{"formula": "SiF2Br⁻ + H dissociation channel of electron attachment to an isolated SiHF2Br molecule", "xc": "r2SCAN-D4//ωB97X-D3(BJ)", "remark": "not checked against measurements", "thermodynamic threshold (T = 0 K) [eV]": 1.32}
{"formula": "Cu", "sg": "Fm-3m", "case": "Ta-C pair (Ta on Cu's site and interstitial C), 108-site supercell, 4.10 Å apart, sharing 1 host neighbour, C beside 6 Cu", "xc": "r²SCAN", "d_min(C-Cu) [Å]": 1.88}
{"formula": "GeAsSe", "sg": "Pnna", "case": "H_i, chemical potentials referenced to the elemental phases", "xc": "HSE", "remark": "a lower state may be missing; not checked against measurements", "formation energy with the Fermi level at midgap [eV]": 0.62, "most stable charge state with the Fermi level at midgap [e]": 1, "defect formation energy at the valence band maximum (q = +1) [eV]": -0.53, "defect formation energy at the valence band maximum (q = -1) [eV]": 2.89}
{"formula": "planar-constrained hexagonal h-Al0.67Sc0.33N doped with Si on 6.25% of cation sites and charge-balanced by 2.08% cation vacancies", "case": "zero stress, one Al28Sc16Si3N48 special quasirandom structure (SQS)", "xc": "r²SCAN", "remark": "not checked against measurements", "unit-cell edge length a [Å]": 3.415, "unit-cell parameter c [Å]": 4.309}
{"formula": "3C-SiC", "case": "B_C, 3C polytype, charge +1, spin 1, about C3v symmetry, nucleus: Si with 3 C at 1.86 to 1.88 Å and 1 B at 2.02 Å, 2.02 Å from the atom with the most spin, mean of 3 alike", "xc": "DD-PBE0 on HSE06 geometries", "remark": "the ground state is unsure", "atomic spin population (Voronoi partitioning) [electrons]": 0.089}
{"formula": "gaseous Mo(C2H4)(CO)2", "case": "name: dicarbonyl(ethylene)molybdenum", "xc": "CCSD(T)//ωB97X-D3(BJ)", "remark": "not checked against measurements; a ground state's spin is unsure", "AIE [eV]": 7.29}
{"formula": "PH3 adsorbed on Ni/Si-terminated NiSi(010) (axes b < a < c)", "xc": "rev-vdW-DF2", "remark": "this method missed its lab check on binding energies", "ΔG_ads (harmonic approximation, 200 °C, 10 Pa) [eV]": 0.15, "ΔG_ads (harmonic approximation, 300 °C, 10 Pa) [eV]": 0.38, "ΔG_ads (harmonic approximation, 400 °C, 10 Pa) [eV]": 0.60}
{"formula": "transition state of the gas-phase reaction Si(CH3)3(NHSi(CH3)3) + Si(OH)(NH2)3 → Si(CH3)3(OSi(NH2)3) + Si(CH3)3(NH2)", "case": "singlet path; second reactant: a molecular model of a silanol on nitride; surface modeled: silicon nitride", "xc": "ωB97X-D3(BJ)", "imaginary frequency ν‡ (absolute value) [cm-1]": 253, "Hirshfeld charge of the first reactant fragment [e]": 0.26}
{"formula": "monoclinic (P21/c) HfO2 with Er on 18.8% of the cation sites and compensating vacancies on 4.69% of the O sites", "case": "stress-free, one quasi-random Hf26Er6O61 cell", "xc": "r2SCAN+rVV10", "remark": "not checked against measurements; the polar phase is strongly distorted", "energy relative to the polar o-phase (Pca2_1) [meV per formula unit]": -3.1}
{"formula": "an adlayer of EtCp on Ru(10-11)", "case": "1.59 nm² cell", "xc": "rev-vdW-DF2", "remark": "not checked against measurements; a forced packing, past saturation", "E_f per adsorbate at 4.4 nm⁻² (average, referenced to CH4(g) and H2(g)) [eV]": 6.43}
{"formula": "gas-phase dissociative ionization e⁻ + MgEtCl → MgCl⁺ + C2H5 + 2 e⁻", "xc": "ωB97M-V//ωB97X-D3(BJ)", "remark": "not checked against measurements", "thermodynamic threshold (T = 0 K) [eV]": 10.11}
{"formula": "wurtzite-structure AlN with 8.33% of its cation sites occupied by B", "case": "(0001) layer biaxially strained by 0%, one Al44B4N48 quasirandom cell, no configurational averaging", "xc": "DFT-LDA", "remark": "not checked against measurements", "c-axis longitudinal acoustic velocity with piezoelectric stiffening [km s⁻¹]": 11.09}